Calculated properties

* BiSbCl<sub>8</sub> (Pnma, #62): rev-vdW-DF2 formation enthalpy -0.9 eV atom⁻¹
* Co4Ge5 (P-4c2), no spin: r2SCAN formation enthalpy 0.0 eV atom⁻¹
* CuLaSeS (Pmmn, #59): r2SCAN formation enthalpy -1.6 eV atom⁻¹
* SrCuIn<sub>5</sub> intermetallic (P4mm, #99): r2SCAN formation enthalpy -0.3 eV atom⁻¹